crystal & symmetry & functional & remark & result \\
\hline
silicon(111) covered by zinc & - & r2SCAN & - & specific interface energy γ$_i$ 0.753 J/m2 \\
cubic lanthanum nitride (100) covered by tetragonal copper indium sulfide (110) & - & r²SCAN+rVV10 & - & interfacial work of separation 1.08 J/m2; minimum distance across the interface d$_{min}$ 1.92 angstrom; dipole-induced potential shift at the interface 2.62 eV \\
MoSi$_2$N$_4$ monolayer/titanium disulfide interface & - & r²SCAN+rVV10 with HSE06 band edges & this method failed a lab check: a barrier's change between two contacts, against spectra & n-type Schottky barrier height 1.94 eV; p-type Schottky barrier height 0.439 eV \\
cubic carbon(111) covered by cubic barium fluoride (111) & - & r²SCAN+rVV10 & - & minimum distance across the interface d$_{min}$ 1.52 angstrom \\
cubic calcium oxide (100) covered by cubic tantalum carbide (100), fit 2 & - & r²SCAN+rVV10 & this method failed a lab check: work of separation & interfacial work of separation 0.710 J/m2 \\
Co$_8$N & Fm-3m & r2SCAN & - & largest local moment 2.12 μ_B; net magnetization 1.70 T; abs(P(E$_F$)) 68 %; ferromagnetic stabilization energy relative to the lowest competing magnetic order 63 meV per magnetic atom \\
rock-salt potassium fluoride (100)/rhombohedral potassium bromate (11-20) heterostructure & - & r²SCAN+rVV10 with HSE06 band edges & - & valence band offset (KF relative to KBrO$_3$) -1.61 eV; conduction band offset (KF relative to KBrO$_3$) 2.01 eV \\
P63mc CdBr2(0001) [4H polytype] on F-43m BN(110) & - & r²SCAN+rVV10 & - & interfacial work of separation 0.308 J/m2; minimum distance across the interface d$_{min}$ 3.24 angstrom; dipole-induced potential shift at the interface -0.166 eV \\
FeB-type HfSi & - & r2SCAN & - & energy liberated by reaction with solid Al 0.01 eV per Al atom; first-stage gravimetric Al uptake capacity 39.2 % \\
fluorite calcium fluoride (111)/trigonal bismuth phosphate (0001) heterostructure & - & r²SCAN+rVV10 with HSE06 band edges & - & valence band offset (CaF$_2$ relative to BiPO$_4$) -2.29 eV; conduction band offset (CaF$_2$ relative to BiPO$_4$) 2.11 eV \\
trigonal Ho$_2$O$_2$Se(01-11) covered by cubic lithium bromide (100) & - & r²SCAN+rVV10 & - & interfacial work of separation 0.764 J/m2; minimum distance across the interface d$_{min}$ 1.89 angstrom; dipole-induced potential shift at the interface 0.0553 eV \\
zinc sulfide (110) covered by silver & - & r2SCAN & - & specific interface energy γ$_i$ 1.04 J/m2 \\